Calculated properties

- hydroxylated α-cristobalite SiO2(101) (single silanols, 4.9 OH/nm²), reaction O-AlMe(OiPr)* + N2H4 → O-Al(OiPr)(NHNH2)* + CH4 (co-reactant's ligand exchange; following O-H* + AlMe2(OiPr) → O-AlMe(OiPr)* + CH4; the grafted Al is bonded to one O and one OH of the surface), simulation cell of area 1.63 nm²: HSE06-D3(BJ)//r²SCAN+rVV10 lowest unoccupied level of the slab (after the step, with any gaseous product gone, relative to vacuum) -1.12 eV
- CuAl2 (space group I4/mcm), Cd migration by the vacancy mechanism, on Al's site, paired with a vacancy of Al, rich limits set by the pure elements or spontaneous vacancies, ignoring other compounds: PBEsol on r²SCAN geometries (remark: the same calculation in r2SCAN missed its lab check; an upper bound; diffusion in real samples may be far faster) activation energy of diffusion with equilibrium vacancies (Cu-rich) 1.73 eV, activation energy of diffusion with equilibrium vacancies (Al-rich) 2.00 eV
- bare GaAs(110) surface, reaction MeOH → OMe* + H* (dissociative adsorption), surface supercell of 1.35 nm²: ωB97M-V//r²SCAN+rVV10 (remark: not checked against measurements) adsorption energy before reaction (negative if bound) -1.03 eV, reaction energy (from the separated reactants to the product) -0.06 eV, reaction energy (from the separated reactants to the product, at the best site found) -0.53 eV
- amorphous In-Ga-Zn oxide (In:Ga:Zn = 1:1:2), O atom (neighbours Zn at 1.89 Å (which has 4 O), Zn at 1.91 Å (4 O), In at 2.13 Å (6 O)), defect-free, quenched sample 8: LAK ΔSCF on r²SCAN geometries (remark: not checked against measurements; a learned potential made the glass) core-level O 1s binding-energy shift (relative to its element's mean in the defect-free film) -0.57 eV
- Ta3N5 (space group Cmcm), Er on Ta's site, on the 4c site with 6 N neighbours at a mean 2.08 Å, with the pure elements as reservoirs: rev-vdW-DF2 with HSE06 band edges (remark: a lower state may be missing; the guest's 4f shell is frozen; not checked against measurements) formation energy with Fermi level in mid gap 0.88 eV, most stable charge with Fermi level in mid gap -2 e
- ferroelectric orthorhombic HfO2, vacancy–F complex (VO–FO), charge state 0, total spin 1/2, O sites with CN = 3 (avg. O–Hf 2.10 Å) and CN = 4 (avg. 2.18 Å), point group ≈ C1: r²SCAN on HSE06 geometries (remark: the electron may be partly the host's own) net spin on all the F atoms 0.05 electrons, net spin on all the Hf atoms 0.69 electrons, net spin on all the O atoms 0.26 electrons
- lattice diffusion of C in Cu: r²SCAN+rVV10 (remark: the same calculation in r2SCAN missed its lab check) migration barrier of the interstitial C 1.18 eV
- alpha-quartz GeO2 (space group P3121), Mg on Ge's site, charge +2, spin 2, about C1 symmetry, nucleus: Ge with 4 O at 1.72 to 1.82 Å, 3.42 Å from the atom with the most spin: DD-PBE0 on HSE06 geometries (remark: a lower, rearranged state exists; the ground state is unsure) quadrupole coupling eQVzz/h of ⁷³Ge -43.8 MHz, net spin on the atom (in its Voronoi cell) -0.011 electrons
- F-Si(110) surface with each top Si atom singly terminated, etch step (*Si)(*SiF)SiF2 + H(g) → (*SiF)SiHF2 + *Si• (H• breaking the Si-Si back bond; once the site has reacted with 1 F2), in-plane cell area of 1.25 nm²: RPBE//r²SCAN+rVV10 (remark: not checked against measurements) reaction energy (from the separated reactants to the product) -2.29 eV
- SiO2 on Si0.5Ge0.5(001) pseudomorphic to Si, Si dangling bond (backed by two Si and one Ge, a centre of the Pb family) near the interface, 0.9 Å into the Si0.5Ge0.5 from interface 1, total charge 0, reaction: Si• + H2 → Si-H + H: hybrid DFT (HSE06) (remark: one path at one site in one model; this method missed its lab check) reaction energy from separated reactants to separated products 1.11 eV
- thermally driven ALD of NiAl on (100)-oriented, Al-terminated NiAl with Ni(MeNC(Me)NMe)2 pulsed first, AlI3 second and H2 third, doses: 10 Pa for 2 s then 100 Pa for 10 s then 100 Pa for 10 s, with 5 s purges, Me-amd: N,N'-dimethylacetamidinate: a mean-field microkinetic model on optB88-vdW//rev-vdW-DF2 (worse than guessing on published processes) (remark: this model missed its lab check; growth from the precursor alone may be false; the precursor already loosens a ligand as it lands; the model has no sink for the precursor's carbon, so any that stays limits growth; unlimited, CVD-like growth from an endless supply of gas, off the film's composition, with solid C favoured; not yet steady) net Al growth per cycle (200 °C) 0.00 atoms/nm², net Ni growth per cycle (200 °C) 20 atoms/nm²
- unsupported 5-cation-layer (111) slab cleaved from ferroelectric o-ZrO2 (Pca21), polar axis [001], H2O-covered surfaces (4 H2O/46 Å² each): r²SCAN+rVV10 (remark: the same calculation in HSE06 missed its lab check; some molecules are loosely bound and turn easily; sensitive to the arrangement of H; the k-mesh can miss a band edge) ionisation energy (from the bulk band edge, polarization's negative face) 6.43 eV